Cm6TeO12 in R-3
functional: r2SCAN meta-GGA
bulk modulus B: 139 GPa